## gaseous HfHCl, name: chlorohydridohafnium
binary-encounter-Bethe (BEB) theory on Hartree-Fock orbitals with an ωB97M-V threshold results
remark: not checked against measurements; Hartree-Fock's electronic state may differ from DFT's; spin-contaminated
σ_ion (total, electron impact, 50 eV): 8.86 Å²
σ_ion (total, electron impact, 70 eV): 8.88 Å²
σ_ion (total, electron impact, 100 eV): 8.29 Å²
σ_ion (total, electron impact, 200 eV): 6.25 Å²
σ_ion (total, electron impact, 500 eV): 3.54 Å²
σ_ion (total, electron impact, 1000 eV): 2.12 Å²

## gaseous InH2(NMe3), name: dihydrido(trimethylamine)indium
binary-encounter-Bethe (BEB) theory on Hartree-Fock orbitals with an ωB97M-V threshold results
remark: not checked against measurements
σ_ion (total, electron impact, 50 eV): 14.5 Å²
σ_ion (total, electron impact, 70 eV): 15.3 Å²
σ_ion (total, electron impact, 100 eV): 14.9 Å²
σ_ion (total, electron impact, 200 eV): 11.9 Å²
σ_ion (total, electron impact, 500 eV): 7.14 Å²
σ_ion (total, electron impact, 1000 eV): 4.38 Å²

## gaseous Ta(NEtMe)3, name: tris(ethylmethylamido)tantalum
binary-encounter-Bethe (BEB) theory on Hartree-Fock orbitals with an ωB97M-V threshold results
remark: not checked against measurements; Hartree-Fock's electronic state may differ from DFT's
σ_ion (total, electron impact, 50 eV): 35.6 Å²
σ_ion (total, electron impact, 70 eV): 37.4 Å²
σ_ion (total, electron impact, 100 eV): 36.2 Å²
σ_ion (total, electron impact, 200 eV): 28.5 Å²
σ_ion (total, electron impact, 500 eV): 16.7 Å²
σ_ion (total, electron impact, 1000 eV): 10.1 Å²

## gaseous Bi(OH)2, name: dihydroxobismuth
binary-encounter-Bethe (BEB) theory on Hartree-Fock orbitals with an ωB97M-V threshold results
remark: not checked against measurements
σ_ion (total, electron impact, 50 eV): 7.28 Å²
σ_ion (total, electron impact, 70 eV): 7.73 Å²
σ_ion (total, electron impact, 100 eV): 7.58 Å²
σ_ion (total, electron impact, 200 eV): 6.11 Å²
σ_ion (total, electron impact, 500 eV): 3.65 Å²
σ_ion (total, electron impact, 1000 eV): 2.23 Å²

## gaseous SnH2(OMe2), name: (dimethyl ether)dihydridotin
binary-encounter-Bethe (BEB) theory on Hartree-Fock orbitals with an ωB97M-V threshold results
remark: not checked against measurements
σ_ion (total, electron impact, 50 eV): 12.1 Å²
σ_ion (total, electron impact, 70 eV): 12.4 Å²
σ_ion (total, electron impact, 100 eV): 11.7 Å²
σ_ion (total, electron impact, 200 eV): 8.99 Å²
σ_ion (total, electron impact, 500 eV): 5.17 Å²
σ_ion (total, electron impact, 1000 eV): 3.11 Å²

## gaseous Mo(NtBu)2Br, name: bromobis(tert-butylimido)molybdenum
binary-encounter-Bethe (BEB) theory on Hartree-Fock orbitals with an ωB97M-V threshold results
remark: not checked against measurements; Hartree-Fock's electronic state may differ from DFT's
σ_ion (total, electron impact, 50 eV): 30.4 Å²
σ_ion (total, electron impact, 70 eV): 32.3 Å²
σ_ion (total, electron impact, 100 eV): 31.5 Å²
σ_ion (total, electron impact, 200 eV): 25.1 Å²
σ_ion (total, electron impact, 500 eV): 14.7 Å²
σ_ion (total, electron impact, 1000 eV): 8.92 Å²

## gaseous Sc(SH)2, name: bis(sulfanyl)scandium
binary-encounter-Bethe (BEB) theory on Hartree-Fock orbitals with an ωB97M-V threshold results
remark: not checked against measurements; Hartree-Fock's electronic state may differ from DFT's
σ_ion (total, electron impact, 50 eV): 12.3 Å²
σ_ion (total, electron impact, 70 eV): 12.3 Å²
σ_ion (total, electron impact, 100 eV): 11.5 Å²
σ_ion (total, electron impact, 200 eV): 8.61 Å²
σ_ion (total, electron impact, 500 eV): 4.86 Å²
σ_ion (total, electron impact, 1000 eV): 2.90 Å²

## gaseous Ru(CO)2, name: dicarbonylruthenium
binary-encounter-Bethe (BEB) theory on Hartree-Fock orbitals with an ωB97M-V threshold results
remark: not checked against measurements; Hartree-Fock's electronic state may differ from DFT's
σ_ion (total, electron impact, 50 eV): 10.7 Å²
σ_ion (total, electron impact, 70 eV): 11.5 Å²
σ_ion (total, electron impact, 100 eV): 11.5 Å²
σ_ion (total, electron impact, 200 eV): 9.62 Å²
σ_ion (total, electron impact, 500 eV): 5.92 Å²
σ_ion (total, electron impact, 1000 eV): 3.66 Å²

## gaseous TiCl(OMe), name: chloro(methoxo)titanium
binary-encounter-Bethe (BEB) theory on Hartree-Fock orbitals with an ωB97M-V threshold results
remark: not checked against measurements; Hartree-Fock's electronic state may differ from DFT's
σ_ion (total, electron impact, 50 eV): 10.3 Å²
σ_ion (total, electron impact, 70 eV): 11.0 Å²
σ_ion (total, electron impact, 100 eV): 10.9 Å²
σ_ion (total, electron impact, 200 eV): 8.80 Å²
σ_ion (total, electron impact, 500 eV): 5.27 Å²
σ_ion (total, electron impact, 1000 eV): 3.22 Å²

## gaseous Mo(NMe2)4, name: tetrakis(dimethylamido)molybdenum
binary-encounter-Bethe (BEB) theory on Hartree-Fock orbitals with an ωB97M-V threshold results
remark: not checked against measurements; its ionization threshold is unsure; Hartree-Fock's electronic state may differ from DFT's
σ_ion (total, electron impact, 50 eV): 35.3 Å²
σ_ion (total, electron impact, 70 eV): 37.4 Å²
σ_ion (total, electron impact, 100 eV): 36.5 Å²
σ_ion (total, electron impact, 200 eV): 29.1 Å²
σ_ion (total, electron impact, 500 eV): 17.1 Å²
σ_ion (total, electron impact, 1000 eV): 10.4 Å²

## gaseous CoH(CO)3, name: tricarbonylhydridocobalt
binary-encounter-Bethe (BEB) theory on Hartree-Fock orbitals with an ωB97M-V threshold results
remark: not checked against measurements; its ionization threshold is unsure; Hartree-Fock's electronic state may differ from DFT's
σ_ion (total, electron impact, 50 eV): 9.58 Å²
σ_ion (total, electron impact, 70 eV): 10.9 Å²
σ_ion (total, electron impact, 100 eV): 11.4 Å²
σ_ion (total, electron impact, 200 eV): 10.2 Å²
σ_ion (total, electron impact, 500 eV): 6.69 Å²
σ_ion (total, electron impact, 1000 eV): 4.27 Å²

## gaseous Ge2, name: digermanium
binary-encounter-Bethe (BEB) theory on Hartree-Fock orbitals with an ωB97M-V threshold results
remark: not checked against measurements
σ_ion (total, electron impact, 50 eV): 9.43 Å²
σ_ion (total, electron impact, 70 eV): 8.76 Å²
σ_ion (total, electron impact, 100 eV): 7.65 Å²
σ_ion (total, electron impact, 200 eV): 5.23 Å²
σ_ion (total, electron impact, 500 eV): 2.75 Å²
σ_ion (total, electron impact, 1000 eV): 1.59 Å²